Calculations on NbRhSn [F$\bar{4}$3m, cubic] (+1.5% uniaxial deformation along [111]) with evGW0@r²SCAN yield a calculated direct band gap of 1.516 eV.